## gaseous Co(PH3), name: (phosphine)cobalt
ωB97M-V//ωB97X-D3(BJ) results
remark: not checked against measurements; a ground state's spin is unsure
adiabatic ionisation potential (AIP): 5.63 eV

## gaseous ZrI4, name: zirconium tetraiodide
CCSD(T)//ωB97X-D3(BJ) results
remark: not checked against measurements
adiabatic ionisation potential (AIP): 9.30 eV
adiabatic electron affinity EA_ad: 2.05 eV

## gaseous As(tBu)Cl, name: (tert-butyl)chloroarsenic
ωB97M-V//ωB97X-D3(BJ) results
remark: not checked against measurements
adiabatic ionisation potential (AIP): 7.79 eV

## gaseous CHBrI, name: bromoiodomethyl radical
B2GP-PLYP-D3(BJ)//ωB97X-D3(BJ) results
adiabatic ionisation potential (AIP): 7.84 eV

## gaseous CClBrI, name: bromochloroiodomethyl radical
CCSD(T)//ωB97X-D3(BJ) results
adiabatic ionisation potential (AIP): 7.75 eV

## gaseous ZnCl(PMe3), name: chloro(trimethylphosphine)zinc
ωB97M-V//ωB97X-D3(BJ) results
remark: not checked against measurements
adiabatic ionisation potential (AIP): 5.28 eV

## gaseous In(CH2tBu)Cl2, name: dichloro(neopentyl)indium
B2GP-PLYP-D3(BJ)//ωB97X-D3(BJ) results
remark: not checked against measurements; the ion is at best metastable
adiabatic ionisation potential (AIP): 9.16 eV

## gaseous TeCl(NEtMe), name: chloro(ethylmethylamido)tellurium
CCSD(T)//ωB97X-D3(BJ) results
remark: not checked against measurements; the ion is at best metastable
adiabatic ionisation potential (AIP): 7.79 eV

## gaseous HOCO, name: hydroxyformyl radical
CCSD(T)//ωB97X-D3(BJ) results
adiabatic ionisation potential (AIP): 8.00 eV
adiabatic electron affinity EA_ad: 1.51 eV

## gaseous ReMe3, name: trimethylrhenium
ωB97M-V//ωB97X-D3(BJ) results
remark: not checked against measurements
adiabatic ionisation potential (AIP): 6.54 eV
EA_vert: 0.19 eV
adiabatic electron affinity EA_ad: 0.60 eV
E(neutral) − E(anion) at the anion's equilibrium geometry: 1.14 eV

## gaseous GeHFCl2, name: dichlorofluorogermane
ωB97M-V//ωB97X-D3(BJ) results
remark: not checked against measurements
adiabatic ionisation potential (AIP): 11.41 eV
adiabatic electron affinity EA_ad: 1.30 eV
E(neutral) − E(anion) at the anion's equilibrium geometry: 3.27 eV

## gaseous VS2, name: vanadium disulfide
ωB97M-V//ωB97X-D3(BJ) results
remark: not checked against measurements; unsure, as CCSD(T) disagrees; spin-contaminated
adiabatic ionization potential with rearrangement of the cation: 7.26 eV

## gaseous Hf(SiCl3)Cl2, name: dichloro(trichlorosilyl)hafnium
ωB97M-V//ωB97X-D3(BJ) results
remark: not checked against measurements
adiabatic ionization potential with rearrangement of the cation: 6.04 eV

## gaseous Ir(CO)(PH3), name: carbonyl(phosphine)iridium
ωB97M-V//ωB97X-D3(BJ) results
remark: not checked against measurements; includes a large, rough spin-orbit shift
adiabatic ionisation potential (AIP): 7.69 eV

## gaseous NHiPr, name: isopropylaminyl radical
ωB97M-V//ωB97X-D3(BJ) results
remark: not checked against measurements
adiabatic ionization potential with rearrangement of the cation: 4.77 eV
EA_vert: 0.54 eV
E(neutral) − E(anion) at the anion's equilibrium geometry: 0.74 eV

## gaseous GaMe, name: methylgallium
ωB97M-V//ωB97X-D3(BJ) results
remark: not checked against measurements
adiabatic ionisation potential (AIP): 7.82 eV

## gaseous ReS3, name: rhenium trisulfide
ωB97M-V//ωB97X-D3(BJ) results
remark: not checked against measurements
adiabatic ionisation potential (AIP): 9.24 eV
EA_vert: 3.32 eV
adiabatic electron affinity EA_ad: 3.50 eV
E(neutral) − E(anion) at the anion's equilibrium geometry: 3.55 eV

## gaseous CdF2, name: cadmium difluoride
r2SCAN-D4//ωB97X-D3(BJ) results
remark: not checked against measurements
adiabatic ionisation potential (AIP): 12.61 eV
EA_vert: 0.71 eV
adiabatic electron affinity EA_ad: 1.41 eV
E(neutral) − E(anion) at the anion's equilibrium geometry: 2.56 eV

## gaseous C2H3F, name: fluoroethylene
r2SCAN-D4//ωB97X-D3(BJ) results
adiabatic ionisation potential (AIP): 9.99 eV

## gaseous GeH(GeH3), name: (germyl)hydridogermanium
B2GP-PLYP-D3(BJ)//ωB97X-D3(BJ) results
remark: not checked against measurements
adiabatic ionisation potential (AIP): 8.12 eV
EA_vert: 1.43 eV
adiabatic electron affinity EA_ad: 1.56 eV
E(neutral) − E(anion) at the anion's equilibrium geometry: 1.62 eV

## gaseous HCN, name: hydrogen cyanide
r2SCAN-D4//ωB97X-D3(BJ) results
adiabatic ionisation potential (AIP): 13.37 eV

## gaseous AlH(iPr), name: hydrido(isopropyl)aluminium
CCSD(T)//ωB97X-D3(BJ) results
adiabatic ionisation potential (AIP): 6.45 eV

## gaseous SiFClI, name: chlorofluoroiodosilyl radical
PBE0-D3(BJ)//ωB97X-D3(BJ) results
adiabatic ionisation potential (AIP): 7.92 eV

## gaseous Ru(EtCp), name: (ethylcyclopentadienyl)ruthenium
CCSD(T)//ωB97X-D3(BJ) results
remark: not checked against measurements
adiabatic ionisation potential (AIP): 5.46 eV
EA_vert: 0.61 eV